Formula	Symmetry	System	Theory	Remark	Result
LuScTaNbO₈	No. 3	+1.5% biaxial strain in the (010) plane	SevenNet-l3i5+D3(BJ) (machine-learned potential)	-	energy relative to the unstrained cell 5.033 meV/atom; mean in-plane stress, positive in tension 4.417 GPa
InAlPAs	No. 25	+3% biaxial strain in the (001) plane, other dimensions held	DFT-PBE	-	energy relative to the unstrained cell 18.22 meV/atom; mean in-plane stress, positive in tension 3.825 GPa
rhombohedral barium titanate	-	-4.5% uniaxial strain along [0001]	PW91	-	energy relative to the unstrained cell 20.13 meV/atom; uniaxial stress, positive in tension -10.97 GPa
magnesium zinc oxide MgZnO₂	No. 31	-1% uniaxial strain along [010]	MACE-MPA-0 (machine-learned potential)	-	energy relative to the unstrained cell 0.467 meV/atom; uniaxial stress, positive in tension -1.220 GPa
zirconium tantalum niobium nitride ZrTaNbN₃	No. 38	+1.5% uniaxial strain along [100], other dimensions held	PET-OMat-S (machine-learned potential)	-	energy relative to the unstrained cell 4.021 meV/atom; uniaxial stress, positive in tension 7.398 GPa
La-Ni-Ga-Al compound La₂Ni₂Ga₃Al	No. 38	+3% biaxial strain in the (010) plane, other dimensions held	MACE-MPA-0 (machine-learned potential)	-	energy relative to the unstrained cell 20.03 meV/atom; mean in-plane stress, positive in tension 4.939 GPa
In₃AlP₃As	No. 156	+1.5% uniaxial strain along [0001]	GFN1-xTB (tight binding)	-	energy relative to the unstrained cell 1.791 meV/atom; uniaxial stress, positive in tension 1.514 GPa
Fe-Pt-Ni compound Fe₆PtNi	No. 123	+1.5% uniaxial strain along [110], other dimensions held	PET-OMat-S (machine-learned potential)	doubtful: it relaxed to a cell whose proportions differ from the given one's by over 8%	energy relative to the unstrained cell 1.642 meV/atom; uniaxial stress, positive in tension 2.798 GPa
scandium indium gallium oxide Sc₂InGaO₆	No. 146	+1% biaxial strain in the (0001) plane	DFT-r2SCAN	-	energy relative to the unstrained cell 2.558 meV/atom; mean in-plane stress, positive in tension 3.712 GPa
4H-silicon carbide	-	+2% biaxial strain in the (11-20) plane	DFT-PBEsol	-	energy relative to the unstrained cell 13.73 meV/atom; mean in-plane stress, positive in tension 10.40 GPa
ZrSi₃O₈	No. 42	-1.5% biaxial strain in the (100) plane	DFT-r2SCAN	-	energy relative to the unstrained cell 4.418 meV/atom; mean in-plane stress, positive in tension -1.978 GPa
Al₄SbPAs₂	No. 6	-2% biaxial strain in the (001) plane	DFT-PBE	-	energy relative to the unstrained cell 9.133 meV/atom; mean in-plane stress, positive in tension -3.074 GPa
scandium gallium aluminum oxide ScGa₂AlO₆	No. 146	+3% biaxial strain in the (0001) plane, other dimensions held	DFT-PBE	doubtful	energy relative to the unstrained cell 25.96 meV/atom
HfZr2NbO8	Pmm2	-1% biaxial strain in the (001) plane	DFT-PBEsol	-	energy relative to the unstrained cell 4.330 meV/atom; mean in-plane stress, positive in tension -6.136 GPa
Cd3AlGaSnO8	Cm	-2% biaxial strain in the (010) plane	PET-OMAD-S+D3(BJ) (machine-learned potential)	-	energy relative to the unstrained cell 6.943 meV/atom; mean in-plane stress, positive in tension -4.417 GPa
B2 AgZn	-	+2% uniaxial strain along [111], other dimensions held	PET-OMat-S (machine-learned potential)	-	energy relative to the unstrained cell 2.903 meV/atom; uniaxial stress, positive in tension 2.768 GPa
gallium aluminum antimonide Ga₃AlSb₄	No. 8	+2.4% biaxial strain in the (001) plane, other dimensions held	PBEsol+D3(BJ)	-	energy relative to the unstrained cell 12.76 meV/atom; mean in-plane stress, positive in tension 2.841 GPa
beryllium zinc cadmium oxide Be₂ZnCdO₄	No. 6	-1.5% uniaxial strain along [100]	DFT-PBEsol	-	energy relative to the unstrained cell 1.378 meV/atom; uniaxial stress, positive in tension -2.632 GPa
Ti3Al	P63/mmc	-1.5% biaxial strain in the (0001) plane	DFT-PBE	-	energy relative to the unstrained cell 6.740 meV/atom; mean in-plane stress, positive in tension -3.695 GPa
Ga₃AlN₂P₂	No. 35	+3.6% biaxial strain in the (001) plane	DFT-PBE	-	energy relative to the unstrained cell 20.33 meV/atom; mean in-plane stress, positive in tension 5.455 GPa
hafnium niobium aluminum carbide HfNbAlC	No. 164	+3% uniaxial strain along [0001], other dimensions held	PET-MAD-S 1.6 (machine-learned potential)	-	energy relative to the unstrained cell 9.336 meV/atom; uniaxial stress, positive in tension 6.026 GPa
silver indium chromium selenide AgInCr₄Se₈	No. 216	-0.75% biaxial strain in the (111) plane	MACE-MPA-0 (machine-learned potential)	-	energy relative to the unstrained cell 0.837 meV/atom; mean in-plane stress, positive in tension -0.789 GPa
platinum palladium silicide PtPdSi₂	No. 31	-1.5% uniaxial strain along [010]	PET-MAD-S 1.6 (machine-learned potential)	-	energy relative to the unstrained cell 1.839 meV/atom; uniaxial stress, positive in tension -2.590 GPa
zirconium titanium oxide ZrTi₂O₆	No. 5	-1.5% biaxial strain in the (100) plane	CHGNet 0.3.0 (machine-learned potential)	-	energy relative to the unstrained cell 0.617 meV/atom; mean in-plane stress, positive in tension -0.312 GPa
calcium fluoride	No. 225	-0.5% biaxial strain in the (111) plane	PET-MAD-S 1.6 (machine-learned potential)	-	energy relative to the unstrained cell 0.228 meV/atom; mean in-plane stress, positive in tension -0.588 GPa
SnSi3CGe3	Cm	+2% uniaxial strain along [100], other dimensions held	PET-OMAD-S+D3(BJ) (machine-learned potential)	-	energy relative to the unstrained cell 3.755 meV/atom; uniaxial stress, positive in tension 3.125 GPa
SiGe	No. 53	+4.5% shear strain between [100] and [010]	GFN1-xTB (tight binding)	-	energy relative to the unstrained cell 4.474 meV/atom; shear stress 1.369 GPa
Pd₃Co₃Si₂Ge	No. 6	+4.5% shear strain between [001] and [010]	MACE-MPA-0 (machine-learned potential)	-	energy relative to the unstrained cell 6.478 meV/atom; shear stress 3.465 GPa
Ni-Ag-Al compound NiAgAl₃	No. 156	+3.6% biaxial strain in the (0001) plane	EAM (force field)	-	energy relative to the unstrained cell 4.484 meV/atom; mean in-plane stress, positive in tension 1.300 GPa
MoSSe	-	sheet, +1.5% uniaxial strain in its plane, at right angles to a shortest lattice vector	MACE-MPA-0 (machine-learned potential)	-	energy relative to the unstrained cell 2.694 meV/atom; uniaxial stress, positive in tension 1.835 N/m
cubic strontium titanate	No. 221	+1% biaxial strain in the (001) plane	DFT (LDA)	-	energy relative to the unstrained cell 2.764 meV/atom; mean in-plane stress, positive in tension 4.067 GPa
thallium carbonate	No. 12	+3% biaxial strain in the (010) plane	DFT-r2SCAN	-	energy relative to the unstrained cell 3.355 meV/atom; mean in-plane stress, positive in tension 1.189 GPa